Relaxed structures from a DFT study of an adlayer of NH2 on Al-terminated NiAl(100)

They can include metastable forms and reference structures, such as a clean host or a free molecule. Learned potentials proposed many of the starting structures, and made any amorphous part.

A slab (Al48H26N13Ni36), relaxed in rev-vdW-DF2 with the first 48 atoms held:
123
Lattice="10.3862 0 0 -3.9947 9.5872 0 0 0 25" pbc="T T F"
Al 1.997 0.4 6
Al 5.992 1.198 6
Al -0.399 1.997 6
Al 3.595 2.796 6
Al 7.59 3.595 6
Al 1.198 4.394 6
Al 5.193 5.193 6
Al -1.198 5.992 6
Al 2.796 6.791 6
Al 6.791 7.59 6
Al 0.399 8.389 6
Al 4.394 9.188 6
Ni 0 0 7.44
Ni 3.995 0.799 7.44
Ni 7.989 1.598 7.44
Ni 1.598 2.397 7.44
Ni 5.593 3.196 7.44
Ni -0.799 3.995 7.44
Ni 3.196 4.794 7.44
Ni 7.19 5.593 7.44
Ni 0.799 6.392 7.44
Ni 4.794 7.19 7.44
Ni -1.598 7.989 7.44
Ni 2.397 8.788 7.44
Al 1.997 0.4 8.881
Al 5.992 1.198 8.881
Al -0.399 1.997 8.881
Al 3.595 2.796 8.881
Al 7.59 3.595 8.881
Al 1.198 4.394 8.881
Al 5.193 5.193 8.881
Al -1.198 5.992 8.881
Al 2.796 6.791 8.881
Al 6.791 7.59 8.881
Al 0.399 8.389 8.881
Al 4.394 9.188 8.881
Ni 0 0 10.321
Ni 3.995 0.799 10.321
Ni 7.989 1.598 10.321
Ni 1.598 2.397 10.321
Ni 5.593 3.196 10.321
Ni -0.799 3.995 10.321
Ni 3.196 4.794 10.321
Ni 7.19 5.593 10.321
Ni 0.799 6.392 10.321
Ni 4.794 7.19 10.321
Ni -1.598 7.989 10.321
Ni 2.397 8.788 10.321
Al 2.001 0.396 11.699
Al 6.032 1.204 11.741
Al -0.395 1.968 11.717
Al 3.592 2.842 11.726
Al 7.605 3.58 11.709
Al 5.178 5.193 11.709
Al 2.737 6.79 11.744
Al 0.404 8.376 11.715
Al 4.431 9.189 11.738
Al 1.177 4.444 11.771
Al -1.207 5.977 11.829
Al 6.776 7.555 11.792
Ni 4.066 0.902 13.074
Ni 1.586 2.447 13.112
Ni 5.614 3.196 13.144
Ni 7.125 5.488 13.102
Ni 4.7 7.172 13.134
Ni -1.637 8.034 13.149
Ni 2.483 8.82 13.134
Ni 8.017 1.594 13.174
Ni -0.782 3.889 13.156
Ni 3.187 4.825 13.173
Ni -3.96 9.512 13.226
Ni 0.635 6.33 13.453
Al 2.164 0.538 14.424
Al 0.419 8.486 14.363
Al 7.624 3.579 14.54
Al 5.183 5.232 14.522
Al -0.334 1.91 14.565
Al 2.716 6.784 14.605
Al 3.623 2.846 14.694
Al 4.431 9.083 14.741
Al 1.094 4.343 14.782
Al 5.935 1.053 15.037
Al -3.26 8.172 15.192
H 7.569 5.869 15.323
Al -0.555 6.595 15.949
N 2.358 3.494 16.018
N -2.46 6.607 15.966
N 0.985 9.216 16.021
N 7.489 0.595 16.096
N 4.913 2.31 16.087
N 5.481 8.203 16.175
N -2.161 9.493 16.211
H 8.179 1.311 16.34
N -0.024 4.828 16.336
H 5.33 3.206 16.356
N 7.737 3.617 16.445
H -0.884 4.249 16.403
N 5.162 5.365 16.402
H 5.297 7.189 16.371
N -0.168 1.867 16.474
H 1.784 2.797 16.524
N 2.647 6.878 16.497
H 1.606 8.504 16.45
H 2.777 4.127 16.709
H 0.268 9.477 16.696
H 1.373 0.626 16.778
H 4.242 5.435 16.839
H -1.505 8.955 16.813
H -0.381 0.973 16.917
H 4.48 1.919 16.932
H 7.495 6.457 16.888
H 7.246 0.093 16.959
H -0.745 2.556 16.964
H 7.288 2.867 16.972
H 7.602 4.479 16.968
H 5.804 4.872 17.019
H 1.964 6.397 17.081
H 3.41 7.208 17.086
H 5.542 8.676 17.084
H 0.454 4.72 17.237
N -0.443 7.473 17.633
H 0.442 7.731 18.069
H -0.983 6.983 18.355

A slab (Al48H28N14Ni36), relaxed in rev-vdW-DF2 with the first 48 atoms held:
126
Lattice="10.3862 0 0 -3.9947 9.5872 0 0 0 25" pbc="T T F"
Al 1.997 0.4 6
Al 5.992 1.198 6
Al -0.399 1.997 6
Al 3.595 2.796 6
Al 7.59 3.595 6
Al 1.198 4.394 6
Al 5.193 5.193 6
Al -1.198 5.992 6
Al 2.796 6.791 6
Al 6.791 7.59 6
Al 0.399 8.389 6
Al 4.394 9.188 6
Ni 0 0 7.44
Ni 3.995 0.799 7.44
Ni 7.989 1.598 7.44
Ni 1.598 2.397 7.44
Ni 5.593 3.196 7.44
Ni -0.799 3.995 7.44
Ni 3.196 4.794 7.44
Ni 7.19 5.593 7.44
Ni 0.799 6.392 7.44
Ni 4.794 7.19 7.44
Ni -1.598 7.989 7.44
Ni 2.397 8.788 7.44
Al 1.997 0.4 8.881
Al 5.992 1.198 8.881
Al -0.399 1.997 8.881
Al 3.595 2.796 8.881
Al 7.59 3.595 8.881
Al 1.198 4.394 8.881
Al 5.193 5.193 8.881
Al -1.198 5.992 8.881
Al 2.796 6.791 8.881
Al 6.791 7.59 8.881
Al 0.399 8.389 8.881
Al 4.394 9.188 8.881
Ni 0 0 10.321
Ni 3.995 0.799 10.321
Ni 7.989 1.598 10.321
Ni 1.598 2.397 10.321
Ni 5.593 3.196 10.321
Ni -0.799 3.995 10.321
Ni 3.196 4.794 10.321
Ni 7.19 5.593 10.321
Ni 0.799 6.392 10.321
Ni 4.794 7.19 10.321
Ni -1.598 7.989 10.321
Ni 2.397 8.788 10.321
Al 1.99 0.435 11.717
Al -0.313 2.017 11.726
Al 7.57 3.614 11.707
Al 5.189 5.176 11.732
Al 2.785 6.783 11.703
Al 0.388 8.376 11.719
Al 4.36 9.192 11.741
Al 6.031 1.194 11.792
Al 3.582 2.821 11.814
Al 1.212 4.335 11.804
Al -1.194 5.982 11.754
Al 6.772 7.574 11.758
Ni 4.033 0.784 13.093
Ni 8.162 1.697 13.066
Ni -0.847 4.008 13.144
Ni -1.603 7.982 13.063
Ni 2.337 8.71 13.12
Ni 6.329 9.541 13.113
Ni 5.613 3.151 13.184
Ni 3.173 4.899 13.185
Ni 7.192 5.594 13.156
Ni 0.792 6.335 13.165
Ni 4.764 7.174 13.153
Ni 1.924 2.563 13.689
Al 2.014 0.362 14.388
Al -0.268 1.959 14.548
Al 7.538 3.587 14.536
Al 5.138 5.179 14.521
Al 2.759 6.882 14.589
Al 0.346 8.402 14.616
Al 4.207 9.35 14.611
Al 1.257 4.528 14.859
Al -1.247 5.993 14.937
Al 6.722 7.899 15.029
Al 5.468 1.455 15.066
N 7.154 0.853 15.85
N -0.346 4.651 16.015
N 7.599 6.506 16.023
N -0.214 7.193 16.024
N -2.55 9.212 16.038
N 4.662 0.026 16.096
H 7.67 1.701 16.132
Al 2.716 2.456 16.119
H 6.977 5.707 16.114
N 5.202 8.495 16.052
H -0.658 3.688 16.166
N 4.617 2.579 16.392
N 7.508 3.518 16.444
N 4.982 5.31 16.404
H 0.707 6.895 16.367
H 0.776 0.283 16.47
N -0.387 1.756 16.461
H 4.781 3.598 16.454
N 2.268 4.271 16.544
N 2.742 7.107 16.496
H 4.595 7.806 16.505
H 3.822 0.288 16.633
H 6.983 0.382 16.749
H 3.206 4.694 16.66
H 4.426 6.114 16.713
H 5.439 9.23 16.731
H -0.667 7.651 16.816
H -1.893 8.929 16.762
H 1.256 9.147 16.792
H 9.134 2.052 16.924
H 6.641 3.268 16.915
H -0.158 5.044 16.946
H 2.667 8.027 16.927
H 0.369 2.16 17.022
H 8.014 4.198 17.004
H -2.573 6.811 16.983
H 5.703 5.133 17.102
H 2.393 6.418 17.158
H 4.767 2.17 17.322
H 1.76 4.341 17.429
N 2.449 1.557 17.773
H 1.626 1.072 18.125
H 2.83 2.09 18.561

A slab (Al48H28N14Ni36), relaxed in rev-vdW-DF2 with the first 48 atoms held:
126
Lattice="10.3862 0 0 -3.9947 9.5872 0 0 0 25" pbc="T T F"
Al 1.997 0.4 6
Al 5.992 1.198 6
Al -0.399 1.997 6
Al 3.595 2.796 6
Al 7.59 3.595 6
Al 1.198 4.394 6
Al 5.193 5.193 6
Al -1.198 5.992 6
Al 2.796 6.791 6
Al 6.791 7.59 6
Al 0.399 8.389 6
Al 4.394 9.188 6
Ni 0 0 7.44
Ni 3.995 0.799 7.44
Ni 7.989 1.598 7.44
Ni 1.598 2.397 7.44
Ni 5.593 3.196 7.44
Ni -0.799 3.995 7.44
Ni 3.196 4.794 7.44
Ni 7.19 5.593 7.44
Ni 0.799 6.392 7.44
Ni 4.794 7.19 7.44
Ni -1.598 7.989 7.44
Ni 2.397 8.788 7.44
Al 1.997 0.4 8.881
Al 5.992 1.198 8.881
Al -0.399 1.997 8.881
Al 3.595 2.796 8.881
Al 7.59 3.595 8.881
Al 1.198 4.394 8.881
Al 5.193 5.193 8.881
Al -1.198 5.992 8.881
Al 2.796 6.791 8.881
Al 6.791 7.59 8.881
Al 0.399 8.389 8.881
Al 4.394 9.188 8.881
Ni 0 0 10.321
Ni 3.995 0.799 10.321
Ni 7.989 1.598 10.321
Ni 1.598 2.397 10.321
Ni 5.593 3.196 10.321
Ni -0.799 3.995 10.321
Ni 3.196 4.794 10.321
Ni 7.19 5.593 10.321
Ni 0.799 6.392 10.321
Ni 4.794 7.19 10.321
Ni -1.598 7.989 10.321
Ni 2.397 8.788 10.321
Al 1.997 0.423 11.726
Al -0.409 2.018 11.704
Al 7.564 3.615 11.733
Al 1.198 4.394 11.724
Al 5.218 5.173 11.733
Al 2.806 6.77 11.704
Al 0.4 8.365 11.726
Al 4.394 9.188 11.738
Al 5.986 1.193 11.763
Al 3.592 2.781 11.766
Al -1.195 6.007 11.766
Al 6.797 7.595 11.763
Ni 0.009 0.037 13.118
Ni 4.003 0.755 13.114
Ni 7.982 1.614 13.1
Ni 1.561 2.465 13.147
Ni 0.835 6.324 13.147
Ni 4.802 7.174 13.1
Ni -1.605 8.034 13.114
Ni 2.388 8.751 13.118
Ni 5.55 3.143 13.218
Ni -0.841 4.037 13.181
Ni 3.237 4.75 13.183
Ni 7.232 5.644 13.217
Al -0.41 1.954 14.494
Al 5.212 5.259 14.55
Al 2.807 6.834 14.494
Al 2.025 0.446 14.592
Al 7.571 3.529 14.55
Al 0.373 8.343 14.593
Al 4.393 9.188 14.646
Al 1.198 4.394 14.692
Al 5.818 1.18 14.987
Al 3.496 2.997 15.045
Al -1.1 5.795 15.041
Al 6.963 7.611 14.984
N 7.388 0.609 15.965
N 2.466 1.703 15.998
N -0.07 7.086 15.999
N 5.392 8.18 15.965
N 5.045 2.551 16.134
N 7.736 6.239 16.129
N -2.408 8.849 16.075
N 0.809 9.527 16.075
H 7.844 1.497 16.224
N 2.518 4.221 16.188
N -0.124 4.568 16.184
H 7.284 5.329 16.248
H 4.938 7.29 16.221
H 1.501 1.984 16.27
H 5.498 3.461 16.252
H 0.895 6.803 16.271
H 3.92 0.296 16.426
N -0.286 1.763 16.407
H -0.201 3.582 16.448
N 2.683 7.025 16.407
H -1.526 8.49 16.425
N 7.706 3.394 16.462
H 2.592 5.207 16.452
N 5.076 5.396 16.462
H -0.247 0.788 16.696
H 2.638 7.999 16.698
H 7.193 0.15 16.863
H 2.866 1.407 16.897
H 9.274 2.145 16.881
H 8.403 3.97 16.931
H 4.378 4.821 16.93
H 3.511 6.646 16.881
H -0.47 7.382 16.898
H 5.588 8.638 16.863
H 1.249 9.053 16.867
H -2.847 9.323 16.867
H 2.102 3.746 16.994
H 0.289 5.042 16.992
H 4.808 2.213 17.076
H 6.953 3.179 17.108
H 5.83 5.608 17.107
H -2.414 6.577 17.072

A slab (Al48H28N14Ni36), relaxed in rev-vdW-DF2 with the first 48 atoms held:
126
Lattice="10.3862 0 0 -3.9947 9.5872 0 0 0 25" pbc="T T F"
Al 1.997 0.4 6
Al 5.992 1.198 6
Al -0.399 1.997 6
Al 3.595 2.796 6
Al 7.59 3.595 6
Al 1.198 4.394 6
Al 5.193 5.193 6
Al -1.198 5.992 6
Al 2.796 6.791 6
Al 6.791 7.59 6
Al 0.399 8.389 6
Al 4.394 9.188 6
Ni 0 0 7.44
Ni 3.995 0.799 7.44
Ni 7.989 1.598 7.44
Ni 1.598 2.397 7.44
Ni 5.593 3.196 7.44
Ni -0.799 3.995 7.44
Ni 3.196 4.794 7.44
Ni 7.19 5.593 7.44
Ni 0.799 6.392 7.44
Ni 4.794 7.19 7.44
Ni -1.598 7.989 7.44
Ni 2.397 8.788 7.44
Al 1.997 0.4 8.881
Al 5.992 1.198 8.881
Al -0.399 1.997 8.881
Al 3.595 2.796 8.881
Al 7.59 3.595 8.881
Al 1.198 4.394 8.881
Al 5.193 5.193 8.881
Al -1.198 5.992 8.881
Al 2.796 6.791 8.881
Al 6.791 7.59 8.881
Al 0.399 8.389 8.881
Al 4.394 9.188 8.881
Ni 0 0 10.321
Ni 3.995 0.799 10.321
Ni 7.989 1.598 10.321
Ni 1.598 2.397 10.321
Ni 5.593 3.196 10.321
Ni -0.799 3.995 10.321
Ni 3.196 4.794 10.321
Ni 7.19 5.593 10.321
Ni 0.799 6.392 10.321
Ni 4.794 7.19 10.321
Ni -1.598 7.989 10.321
Ni 2.397 8.788 10.321
Al 1.993 0.407 11.745
Al -0.395 2.019 11.695
Al 7.592 3.641 11.705
Al 1.208 4.385 11.719
Al 5.215 5.211 11.712
Al 2.806 6.786 11.723
Al 5.989 1.182 11.753
Al 3.596 2.752 11.791
Al -1.194 6.002 11.76
Al 6.784 7.607 11.77
Al 0.396 8.34 11.751
Al 4.353 9.178 11.758
Ni 10.318 0.048 13.116
Ni 8.017 1.67 13.087
Ni 5.612 3.236 13.087
Ni 3.231 4.764 13.129
Ni 0.848 6.29 13.115
Ni -1.615 7.998 13.084
Ni 4.013 0.673 13.185
Ni 1.557 2.44 13.155
Ni -0.797 4.047 13.165
Ni 4.81 7.173 13.174
Ni 2.312 8.722 13.227
Ni 7.251 5.701 13.274
Al -0.391 1.971 14.544
Al 7.594 3.586 14.497
Al 5.181 5.165 14.533
Al 2.751 6.777 14.545
Al 1.99 0.413 14.552
Al 6.031 1.293 14.606
Al 1.199 4.393 14.722
Al 4.402 9.198 14.652
Al 0.518 8.695 14.948
Al 3.526 2.767 14.973
Al -1.296 5.809 15.053
Al 6.709 7.512 15.094
N -0.269 7.218 15.799
N 7.261 0.524 15.914
N -2.733 8.905 15.947
N 2.66 1.447 16.035
N 5.107 2.362 15.961
N 2.562 4.07 16.038
N -0.137 4.663 16.141
H 0.624 6.807 16.134
N 5.18 8.106 16.113
H 5.944 2.918 16.25
H 3.321 4.743 16.248
N 7.652 6.264 16.288
H 0.661 0.051 16.36
N 7.605 3.385 16.397
H -0.588 3.79 16.407
N 5.083 5.178 16.421
N 2.586 6.92 16.423
H 4.322 7.566 16.352
H 7.555 1.295 16.518
N -0.346 1.71 16.454
H 6.867 5.615 16.458
H 2.784 9.438 16.516
H 3.265 0.813 16.585
H 1.849 1.7 16.599
H 8.384 2.781 16.675
H -0.75 7.505 16.656
H -2.025 8.7 16.652
H 4.8 1.879 16.807
H 9.401 1.08 16.938
H 2.272 3.665 16.935
H 2.175 7.751 16.861
N 0.757 9.232 16.911
H 7.709 4.23 16.953
H 5.157 4.356 17.013
H 0.226 5.089 17.002
H 5.023 6.022 16.982
H 5.443 8.612 16.966
H 2.651 6.168 17.103
H 0.127 2.273 17.161
H -2.511 6.691 17.197
H 5.264 0.369 17.413
H 0.45 8.568 17.625

A slab (Al48H30N15Ni36), relaxed in rev-vdW-DF2 with the first 48 atoms held:
129
Lattice="10.3862 0 0 -3.9947 9.5872 0 0 0 25" pbc="T T F"
Al 1.997 0.4 6
Al 5.992 1.198 6
Al -0.399 1.997 6
Al 3.595 2.796 6
Al 7.59 3.595 6
Al 1.198 4.394 6
Al 5.193 5.193 6
Al -1.198 5.992 6
Al 2.796 6.791 6
Al 6.791 7.59 6
Al 0.399 8.389 6
Al 4.394 9.188 6
Ni 0 0 7.44
Ni 3.995 0.799 7.44
Ni 7.989 1.598 7.44
Ni 1.598 2.397 7.44
Ni 5.593 3.196 7.44
Ni -0.799 3.995 7.44
Ni 3.196 4.794 7.44
Ni 7.19 5.593 7.44
Ni 0.799 6.392 7.44
Ni 4.794 7.19 7.44
Ni -1.598 7.989 7.44
Ni 2.397 8.788 7.44
Al 1.997 0.4 8.881
Al 5.992 1.198 8.881
Al -0.399 1.997 8.881
Al 3.595 2.796 8.881
Al 7.59 3.595 8.881
Al 1.198 4.394 8.881
Al 5.193 5.193 8.881
Al -1.198 5.992 8.881
Al 2.796 6.791 8.881
Al 6.791 7.59 8.881
Al 0.399 8.389 8.881
Al 4.394 9.188 8.881
Ni 0 0 10.321
Ni 3.995 0.799 10.321
Ni 7.989 1.598 10.321
Ni 1.598 2.397 10.321
Ni 5.593 3.196 10.321
Ni -0.799 3.995 10.321
Ni 3.196 4.794 10.321
Ni 7.19 5.593 10.321
Ni 0.799 6.392 10.321
Ni 4.794 7.19 10.321
Ni -1.598 7.989 10.321
Ni 2.397 8.788 10.321
Al 2.061 0.354 11.675
Al 5.987 1.181 11.729
Al -0.428 2.016 11.712
Al 3.618 2.832 11.694
Al 7.576 3.606 11.73
Al -1.177 6.009 11.735
Al 6.77 7.558 11.692
Al 0.419 8.373 11.726
Al 1.164 4.399 11.809
Al 5.152 5.218 11.809
Al 2.814 6.772 11.841
Al 4.386 9.212 11.789
Ni 1.679 2.249 12.999
Ni -3.819 9.559 13.033
Ni 3.987 0.915 13.112
Ni -1.717 7.965 13.132
Ni 7.831 1.651 13.193
Ni 5.581 3.232 13.191
Ni -0.935 4.141 13.222
Ni 3.136 4.66 13.192
Ni 7.177 5.591 13.165
Ni 4.892 7.286 13.171
Ni 0.887 6.425 13.403
Ni 2.399 8.712 13.366
Al -0.296 1.94 14.305
Al 0.221 8.521 14.362
Al 5.897 1.155 14.589
Al 7.502 3.626 14.588
Al -1.192 6.128 14.603
Al 3.502 2.762 14.697
Al 6.746 7.588 14.718
Al 4.318 9.017 14.769
Al 2.037 0.294 14.949
Al 1.341 4.585 14.893
Al 4.972 5.192 14.987
N 8.615 1.212 15.09
N -0.204 3.584 15.094
Al 2.246 7.214 15.302
H 8.242 1.694 15.916
N 2.297 1.884 16.025
H -0.686 3.796 15.968
N 3.653 6.172 16.009
N 6.325 6.186 16.04
N -0.497 9.034 16.033
N 4.527 3.643 16.131
N -3.272 8.975 16.089
H 1.451 2.439 16.164
H 7.134 5.587 16.212
H 10.336 0.028 16.28
N 5.879 1.12 16.478
H 5.088 2.847 16.469
N 7.627 3.54 16.5
H 3.127 5.446 16.546
N -1.199 6.089 16.5
H 4.047 0.117 16.583
H -0.784 8.223 16.59
H 4.13 6.701 16.736
H 8.239 4.298 16.849
H 5.938 0.172 16.865
H 2.724 1.74 16.949
H 3.856 3.859 16.883
N 1.664 4.606 16.854
H 6.596 1.673 16.956
H 6.722 3.702 16.951
H -0.286 6.132 16.954
H 5.996 6.443 16.982
H -2.882 8.701 17
N 4.371 8.829 16.979
H -1.871 6.593 17.078
N 1.773 7.663 17.139
H 1.12 3.883 17.335
H 1.38 5.479 17.305
H 3.408 8.569 17.292
H 8.619 0.152 17.416
H 5.037 8.167 17.388
H 0.908 8.062 17.491
H 8.831 2.445 17.857
H 2.158 7.08 17.887
H -0.009 1.964 18.233
N 9.388 1.746 18.382
H 9.202 1.888 19.378

A slab (Al48H30N15Ni36), relaxed in rev-vdW-DF2 with the first 48 atoms held:
129
Lattice="10.3862 0 0 -3.9947 9.5872 0 0 0 25" pbc="T T F"
Al 1.997 0.4 6
Al 5.992 1.198 6
Al -0.399 1.997 6
Al 3.595 2.796 6
Al 7.59 3.595 6
Al 1.198 4.394 6
Al 5.193 5.193 6
Al -1.198 5.992 6
Al 2.796 6.791 6
Al 6.791 7.59 6
Al 0.399 8.389 6
Al 4.394 9.188 6
Ni 0 0 7.44
Ni 3.995 0.799 7.44
Ni 7.989 1.598 7.44
Ni 1.598 2.397 7.44
Ni 5.593 3.196 7.44
Ni -0.799 3.995 7.44
Ni 3.196 4.794 7.44
Ni 7.19 5.593 7.44
Ni 0.799 6.392 7.44
Ni 4.794 7.19 7.44
Ni -1.598 7.989 7.44
Ni 2.397 8.788 7.44
Al 1.997 0.4 8.881
Al 5.992 1.198 8.881
Al -0.399 1.997 8.881
Al 3.595 2.796 8.881
Al 7.59 3.595 8.881
Al 1.198 4.394 8.881
Al 5.193 5.193 8.881
Al -1.198 5.992 8.881
Al 2.796 6.791 8.881
Al 6.791 7.59 8.881
Al 0.399 8.389 8.881
Al 4.394 9.188 8.881
Ni 0 0 10.321
Ni 3.995 0.799 10.321
Ni 7.989 1.598 10.321
Ni 1.598 2.397 10.321
Ni 5.593 3.196 10.321
Ni -0.799 3.995 10.321
Ni 3.196 4.794 10.321
Ni 7.19 5.593 10.321
Ni 0.799 6.392 10.321
Ni 4.794 7.19 10.321
Ni -1.598 7.989 10.321
Ni 2.397 8.788 10.321
Al 6 1.201 11.697
Al -0.397 1.99 11.748
Al 3.571 2.836 11.703
Al 1.263 4.414 11.722
Al 5.189 5.225 11.721
Al -1.204 5.992 11.742
Al 6.768 7.575 11.742
Al 0.394 8.396 11.715
Al 4.381 9.158 11.725
Al 1.968 0.379 11.781
Al 7.619 3.571 11.831
Al 2.812 6.762 11.773
Ni -0.627 4.059 13.01
Ni 3.891 0.976 13.116
Ni 5.549 3.304 13.062
Ni 4.849 7.175 13.142
Ni -1.689 7.901 13.101
Ni 10.329 0.02 13.2
Ni 8.053 1.432 13.21
Ni 3.254 4.75 13.165
Ni 1.598 2.344 13.293
Ni 7.077 5.517 13.287
Ni 0.896 6.419 13.344
Ni 2.451 8.609 13.293
Al 5.895 1.098 14.281
Al 0.26 8.512 14.333
Al -0.441 2.113 14.602
Al 1.32 4.422 14.588
Al -1.169 6.004 14.633
Al 4.392 9.036 14.586
Al 3.663 2.836 14.729
Al 6.857 7.6 14.714
Al 5.063 5.34 14.946
N -1.083 3.993 14.979
Al 2.178 0.563 15.127
N 7.233 1.892 15.237
Al 7.455 3.748 15.223
Al 2.331 7.153 15.25
H -0.555 4.168 15.845
N 4.904 3.665 16.049
N -0.37 9.107 15.99
H 7.583 1.411 16.07
N 3.602 5.985 16.055
N 6.251 6.407 16.143
N -3.051 8.995 16.057
H 5.57 2.902 16.222
N 2.703 1.994 16.301
H 6.442 9.38 16.348
H 3.034 5.201 16.413
N 1.276 4.475 16.539
H 6.897 5.71 16.541
N -1.148 6.499 16.496
H -0.686 8.227 16.463
N 4.344 9.091 16.506
H 4.263 0.055 16.583
H 2.194 2.832 16.605
N -0.565 1.878 16.668
H 9.273 0.992 16.859
H 1.256 5.417 16.947
H 3.963 6.444 16.898
H -2.607 8.613 16.901
H 3.387 8.951 16.87
H 4.491 3.867 16.969
H -2.026 6.548 17.009
H 5.796 6.833 16.96
H 4.905 8.405 17.014
H 3.351 1.741 17.057
H 0.34 1.818 17.147
H 9.216 2.63 17.072
H -0.478 6.006 17.086
N 1.799 7.657 17.056
H 0.734 3.881 17.169
N 7.635 3.916 17.157
H 0.829 7.784 17.332
H 8.257 4.623 17.555
H 6.837 3.837 17.791
H 2.24 7.111 17.802
H 5.777 0.086 18.069
H 6.38 1.612 18.212
N 5.516 1.063 18.278
H 5.227 1.091 19.259

A slab (Al48H32N16Ni36), relaxed in rev-vdW-DF2 with the first 48 atoms held:
132
Lattice="10.3862 0 0 -3.9947 9.5872 0 0 0 25" pbc="T T F"
Al 1.997 0.4 6
Al 5.992 1.198 6
Al -0.399 1.997 6
Al 3.595 2.796 6
Al 7.59 3.595 6
Al 1.198 4.394 6
Al 5.193 5.193 6
Al -1.198 5.992 6
Al 2.796 6.791 6
Al 6.791 7.59 6
Al 0.399 8.389 6
Al 4.394 9.188 6
Ni 0 0 7.44
Ni 3.995 0.799 7.44
Ni 7.989 1.598 7.44
Ni 1.598 2.397 7.44
Ni 5.593 3.196 7.44
Ni -0.799 3.995 7.44
Ni 3.196 4.794 7.44
Ni 7.19 5.593 7.44
Ni 0.799 6.392 7.44
Ni 4.794 7.19 7.44
Ni -1.598 7.989 7.44
Ni 2.397 8.788 7.44
Al 1.997 0.4 8.881
Al 5.992 1.198 8.881
Al -0.399 1.997 8.881
Al 3.595 2.796 8.881
Al 7.59 3.595 8.881
Al 1.198 4.394 8.881
Al 5.193 5.193 8.881
Al -1.198 5.992 8.881
Al 2.796 6.791 8.881
Al 6.791 7.59 8.881
Al 0.399 8.389 8.881
Al 4.394 9.188 8.881
Ni 0 0 10.321
Ni 3.995 0.799 10.321
Ni 7.989 1.598 10.321
Ni 1.598 2.397 10.321
Ni 5.593 3.196 10.321
Ni -0.799 3.995 10.321
Ni 3.196 4.794 10.321
Ni 7.19 5.593 10.321
Ni 0.799 6.392 10.321
Ni 4.794 7.19 10.321
Ni -1.598 7.989 10.321
Ni 2.397 8.788 10.321
Al 1.997 0.4 11.726
Al 5.996 1.213 11.728
Al -0.404 1.983 11.728
Al 3.595 2.797 11.726
Al 7.594 3.609 11.728
Al 1.194 4.38 11.728
Al 5.192 5.193 11.726
Al -1.195 6.006 11.728
Al 2.792 6.777 11.728
Al 6.79 7.59 11.726
Al 0.403 8.403 11.728
Al 4.39 9.173 11.728
Ni 7.988 1.598 13.099
Ni -0.8 3.996 13.099
Ni 0.798 6.393 13.099
Ni 2.396 8.789 13.099
Ni 4.026 0.865 13.158
Ni 1.564 2.332 13.16
Ni 5.624 3.261 13.158
Ni 3.162 4.729 13.16
Ni 7.222 5.657 13.158
Ni 4.76 7.125 13.16
Ni -1.566 8.054 13.158
Ni 6.358 9.522 13.16
Al 6.021 1.479 14.645
Al -0.431 1.718 14.647
Al 7.619 3.875 14.645
Al 1.166 4.115 14.648
Al -1.169 6.272 14.645
Al 2.765 6.512 14.648
Al 0.429 8.669 14.645
Al 4.362 8.908 14.647
Al 1.998 0.4 14.669
Al 3.596 2.796 14.669
Al 5.194 5.192 14.669
Al 6.792 7.59 14.669
N 7.988 1.596 15.216
N -0.8 3.993 15.216
N 0.798 6.388 15.216
N 2.396 8.786 15.216
H 8.129 0.812 15.971
N 2.789 1.602 15.993
H 7.846 2.381 15.97
H -0.66 3.208 15.971
N 4.387 3.999 15.993
H -0.942 4.777 15.969
H 0.939 5.604 15.972
N 5.985 6.395 15.992
H 0.656 7.173 15.968
H 2.536 8.001 15.972
N -2.803 8.792 15.993
H 2.254 9.57 15.97
H 3.374 1.02 16.597
N 5.792 1.403 16.595
N -0.208 1.793 16.599
H 2.191 2.2 16.568
H 4.97 3.418 16.599
N 7.39 3.799 16.595
N 1.39 4.189 16.601
H 3.788 4.598 16.566
H 6.569 5.815 16.598
N -1.398 6.196 16.594
N 2.988 6.586 16.601
H 5.386 6.994 16.566
H -2.219 8.21 16.597
N 0.199 8.593 16.594
N 4.586 8.983 16.6
H -3.401 9.389 16.568
H 4.919 1.456 17.111
H 0.661 1.749 17.125
H 6.517 3.854 17.111
H 2.258 4.145 17.127
H -2.271 6.25 17.111
H 3.855 6.544 17.127
H -0.673 8.648 17.111
H 5.454 8.938 17.125
H 9.454 1.342 17.159
H 6.511 1.866 17.152
H 0.664 3.74 17.16
H 8.109 4.262 17.152
H 2.263 6.137 17.16
H -0.679 6.659 17.151
H 3.861 8.535 17.16
H 0.919 9.055 17.151
